First-principles data

Au2NaAg5 (Cmmm, No. 65)
functional: r2SCAN
bulk modulus B0: 92 GPa

SrPbCdO2Br2 (Cm)
functional: HSE06
remark: without LO-TO splitting
top zone-centre optical mode: 510 1/cm

Ba2Pb2As2O (I4/mmm, No. 139)
functional: HSE06
elastic modulus C33: 84.17 GPa
elastic modulus C44: 20.85 GPa
isotropic Poisson ratio (VRH): 0.255
aggregate compressional wave velocity VP: 3.466 km s⁻¹
polycrystalline transverse sound velocity: 1.986 km s⁻¹
ΘD (elastic): 213.4 K

AgNaSn2Br6 (R3, No. 146)
functional: HSE06
remark: without LO-TO splitting
top zone-centre optical mode: 182 1/cm